Simulation summary

Compound & Space group & Case & Method & Calculated smallest direct gap [eV] \\
\hline
Li$_2$NbBiO$_6$ & R3, rhombohedral & -2.4% uniaxial strain along [1-100], other dimensions held & HSE06@PBE & 3.031 \\